When amorphous Al0.7Ti0.3O1N0.43 on GaN is calculated with dielectric-dependent PBE0 (remark: a learned potential made the glass), the calculated insulator bandgap Eg is 4.454 eV.

When the interface between a-Hf0.7Ga0.3O1.13N0.48 and GaN is calculated with dielectric-dependent PBE0 (remark: a learned potential made the glass), the calculated insulator bandgap Eg is 4.529 eV.

When the interface between a-Be0.6Hf0.4O1.4 and Ge is calculated with dielectric-dependent PBE0 (remark: a learned potential made the glass; this method failed its lab check), the calculated insulator bandgap Eg is 6.952 eV.

When the interface between a-Mg0.5Ti0.5O1.29N0.14 and SiGe3 is calculated with dielectric-dependent PBE0 (remark: a learned potential made the glass; this method failed its lab check), the calculated insulator bandgap Eg is 4.754 eV.

We ran dielectric-dependent PBE0 on the interface between a-Zn0.8La0.2O1.1 and single-layer MoSe2 (remark: a learned potential made the glass; this method failed its lab check) and found that its calculated insulator bandgap Eg is 3.637 eV.

When the interface between a-Ga0.6Y0.4O1.5 and SiGe is calculated with dielectric-dependent PBE0 (remark: a learned potential made the glass; this method failed its lab check), the calculated insulator bandgap Eg is 5.309 eV.

We ran dielectric-dependent PBE0 on the interface between a-Al0.7Y0.3O1.5 and single-layer WSe2 (remark: a learned potential made the glass; this method failed its lab check) and found that its calculated insulator bandgap Eg is 6.578 eV.

When the interface between a-Y0.6Er0.4O1.5 and 4H-SiC is calculated with dielectric-dependent PBE0 (remark: a learned potential made the glass; 4f levels left out), the calculated insulator bandgap Eg is 5.606 eV.

When amorphous Ge0.6Al0.4O1.1N0.47 on monolayer WS2 is calculated with dielectric-dependent PBE0 (remark: a learned potential made the glass; this method failed its lab check), the calculated insulator bandgap Eg is 5.122 eV.

We ran dielectric-dependent PBE0 on the interface between a-Hf0.8Be0.2O1.8 and Si (remark: a learned potential made the glass; this method failed its lab check) and found that its calculated insulator bandgap Eg is 6.263 eV.

When the interface between a-Ta0.7Zr0.3O2.35 and Si is calculated with dielectric-dependent PBE0 (remark: a learned potential made the glass; this method failed its lab check), the calculated insulator bandgap Eg is 5.544 eV.

We ran dielectric-dependent PBE0 on the interface between a-Al2Zn2O5 and single-layer MoS2 (remark: a learned potential made the glass; this method failed its lab check) and found that its calculated insulator bandgap Eg is 5.299 eV.

We ran dielectric-dependent PBE0 on the interface between a-Ti0.7Si0.3O1.22N0.52 and Ge (remark: a learned potential made the glass; this method failed its lab check) and found that its calculated insulator bandgap Eg is 3.910 eV.

We ran dielectric-dependent PBE0 on the interface between a-Nb0.6Hf0.4O1.67N0.42 and InGaAs2 (remark: a learned potential made the glass; this method failed its lab check) and found that its calculated insulator bandgap Eg is 3.888 eV.

When the interface between a-Mg0.7Hf0.3O1.11N0.12 and 4H-SiC is calculated with dielectric-dependent PBE0 (remark: a learned potential made the glass), the calculated insulator bandgap Eg is 5.110 eV.

When the interface between a-Be0.8Al0.2O1.1 and GaN is calculated with dielectric-dependent PBE0 (remark: a learned potential made the glass), the calculated insulator bandgap Eg is 8.000 eV.

When the interface between a-Ga0.5Mg0.5O0.91N0.23 and 4H-SiC is calculated with dielectric-dependent PBE0 (remark: a learned potential made the glass), the calculated insulator bandgap Eg is 3.802 eV.

We ran dielectric-dependent PBE0 on the interface between a-Y0.6B0.4O1.5 and 4H-SiC (remark: a learned potential made the glass) and found that its calculated insulator bandgap Eg is 6.819 eV.

When the interface between a-Ta0.8Sc0.2O2.3 and 4H-SiC is calculated with dielectric-dependent PBE0 (remark: a learned potential made the glass), the calculated insulator bandgap Eg is 5.717 eV.

We ran dielectric-dependent PBE0 on amorphous HoYO3 on 4H-SiC (remark: a learned potential made the glass; 4f levels left out) and found that its calculated insulator bandgap Eg is 5.662 eV.

When the interface between a-ZnO0.73N0.18 and single-layer WS2 is calculated with dielectric-dependent PBE0 (remark: a learned potential made the glass; this method failed its lab check), the calculated insulator bandgap Eg is 2.159 eV.

We ran dielectric-dependent PBE0 on the interface between a-Y0.6Be0.4O1.11N0.12 and 4H-SiC (remark: a learned potential made the glass) and found that its calculated insulator bandgap Eg is 5.123 eV.

We ran dielectric-dependent PBE0 on amorphous BTaO4 on GaN (remark: a learned potential made the glass) and found that its calculated insulator bandgap Eg is 6.522 eV.

When the interface between a-La0.7Si0.3O1.41N0.16 and GaN is calculated with dielectric-dependent PBE0 (remark: a learned potential made the glass), the calculated insulator bandgap Eg is 5.332 eV.